Compound; Symmetry; Case; Functional; Remark; Result
hexagonal ZrNbAlC; P-6m2, hexagonal; V_C (q = 0), calculated in a cell of 32 atoms; LDA; -; average DOS within approximately ±0.4 eV of the Fermi level 0.509 states/eV per atom
6R-TaSe2; -; Rh_Ta (site 1 of 2), 1-in-8 replacement; SOGGA; doubtful: the cells may differ in a second way, such as a distortion that only some of them made, so their differences needn't come from the stated change; average DOS within approximately ±0.4 eV of the Fermi level 0.467 states/eV per atom
tetragonal Zr4PdAu; P4/mmm, tetragonal; Au_Zr (q = 0) (14-fold site), calculated in a cell of 24 atoms; HISS; -; average DOS within approximately ±0.4 eV of the Fermi level 0.614 states/eV per atom
monoclinic Mg2Y3Au3Zn; Cm, monoclinic; V_Au (q = 0) (next to 2 Mg, 6 Y and 1 Zn), calculated in a cell of 27 atoms; r2SCAN-L; -; average DOS within approximately ±0.4 eV of the Fermi level 0.726 states/eV per atom
monoclinic Zr2PtSi2; C2/m, monoclinic; -; r2SCAN+SOC; -; average DOS within approximately ±0.4 eV of the Fermi level 0.508 states/eV per atom
TiV2Co9; P4/mmm; neutral Ti vacancy, 48-atom cell; GGA-PBEsol; -; "average DOS within approximately ±0.4 eV of the Fermi level 1.226 states/eV per atom; near-E_F spin polarization -13.17 %; net magnetic moment of the simulation cell (spin only) 7.887 Bohr magnetons; largest atomic spin magnetic moment 0.795 Bohr magnetons"
Zr2Nb3Fe; R-3m; Ta substituting for Nb, 1 in 12; HSE; -; average DOS within approximately ±0.4 eV of the Fermi level 0.622 states/eV per atom
orthorhombic Ca6RhPt; Amm2, orthorhombic; V_Ca (q = 0) (site 1 of 4), calculated in a cell of 24 atoms; HISS; -; average DOS within approximately ±0.4 eV of the Fermi level 0.490 states/eV per atom
CoPdNi2; P-6m2; Zn substituting for Pd, 1 in 9; GGA-PBEsol; -; "average DOS within approximately ±0.4 eV of the Fermi level 1.186 states/eV per atom; near-E_F spin polarization -64.73 %; largest atomic spin magnetic moment 1.819 Bohr magnetons"
NbGe2; P6422; neutral Ge-on-Nb antisite, 27-atom cell; vdW-DF3-opt1; -; average DOS within approximately ±0.4 eV of the Fermi level 0.375 states/eV per atom
monoclinic Ca2Pt2In; C2/c, monoclinic; -; r2SCAN+SOC; -; average DOS within approximately ±0.4 eV of the Fermi level 0.364 states/eV per atom
hexagonal ordered TaAs0.4P0.6; P-6m2, hexagonal; Al_As, 1-in-6 replacement; rev-vdW-DF2; -; average DOS within approximately ±0.4 eV of the Fermi level 0.326 states/eV per atom
tetragonal CaCu2Sb2O4Se2; I4/mmm, tetragonal; Se_i (q = 0), calculated in a cell of 44 atoms; rVV10; doubtful: it relaxed to a cell whose proportions differ from the given one's by over 8%; average DOS within approximately ±0.4 eV of the Fermi level 0.329 states/eV per atom
cubic TaRhCo4; F-43m, cubic; -; optB86b-vdW; -; "average DOS within approximately ±0.4 eV of the Fermi level 1.392 states/eV per atom; near-E_F spin polarization -54.37 %; largest atomic spin magnetic moment 1.350 Bohr magnetons"
φ-AgIn2; I4/mcm, tetragonal; Ta_Ag, 1-in-8 replacement; GGA-PBEsol; -; average DOS within approximately ±0.4 eV of the Fermi level 0.463 states/eV per atom
monoclinic BaPdBiSb; P21/m, monoclinic; V_Pd (q = 0), calculated in a cell of 32 atoms; GGA-PBEsol; -; average DOS within approximately ±0.4 eV of the Fermi level 0.431 states/eV per atom